First-principles data

Li2FCl (space group P3m1) was studied in optB88-vdW, where its calculated lowest direct bandgap equals 5.135 eV.
monoclinic InTaO4 (001) (10.4 Å thin film) was studied in PBE, where its electron affinity χ equals 4.09 eV.
The (11-20) surface of AlV (space group P-6m2) (4.1 Å film) was studied in PBEsol, where its E_surf equals 1.96 J/m².
Pd2Co3 (space group C2/m) was studied in RPBE, where its electronic DOS in a window of about ±0.4 eV centered on the Fermi energy equals 1.033 states/eV per atom, its electron spin polarization in an energy window around E_F equals -69.24 % and its largest local magnetic moment (spin contribution) equals 1.886 μ_B.
Al substituting for Fe in B2 FeCo (space group Pm-3m) (1 in 16) was studied in PBEsol, where its lattice parameter a equals 2.801 Å, its doped-site bond distance d_avg, averaged over the 8 nearest neighbours equals 2.452 Å and its change in cell volume per atom equals 0.260 %.
The (010) surface of BaGa2As2 (space group P21/c) (10.1 Å film) was studied in PBE, where its E_surf equals 0.74 J/m².
AuIn4 (110) (space group Ccce) (8.6 Å thin film) was studied in PBE, where its electronic DOS in a window of about ±0.2 eV centered on the Fermi energy equals 0.419 states/eV per atom.
Bi substituting for Sr in cubic SrTiO3 (space group Pm-3m) (1 in 8) was studied in RPBE (remark: doubtful: it includes the strain energy of another functional's geometry), where its energy of substitution equals 5.58 eV.
TaNbO5 (010) (space group Cm) (7.7 Å thin film) was studied in PBE0@PBE, where its calculated lowest direct bandgap equals 5.720 eV.
Within LAK, GaAl2AsSb2 (11-20) (space group P3m1) (8.6 Å thin film) is found to have an electron affinity χ of 3.87 eV.
Within PBE, LiBaGaP2 (space group I-4m2) is found to have a CBM effective mass of 0.30 m0.
Within PBEsol, TiTaCo2Si2 (100) (space group Pmn21) (7.3 Å thin film) is found to have an electronic DOS in a window of about ±0.2 eV centered on the Fermi energy of 1.077 states/eV per atom.